DFT results

According to GGA-PBEsol, the In(Ta) defect in Ta2O5 (tantalum pentoxide) (No. 59) (12.5% In) has a unit-cell edge length a of 3.866 Å, a b of 13.18 Å, a cell length c of 3.890 Å, an avg. dopant–NN distance (6 neighbors) of 2.142 Å and a relative variation of the volume per atom of 2.713 %.
At the r2SCAN+rVV10 level, the Mg(In) defect in InFeB2O6 (No. 148) (1 in 7) (remark: not the ground state) shows a computed widest band gap in the vicinity of the Fermi level of 1.629 eV and a computed HOMO-LUMO energy gap ΔE_HL of 0.000 eV.
According to r²SCAN, a (100) slab of AgCuTeO (No. 129) (5.6 Å film) has a work function φ of 5.0 eV.
According to GGA-PBEsol, a (10-10) slab of intermetallic KTl (No. 194) (13.9 Å film) has a γ_surf of 0.4 J/m².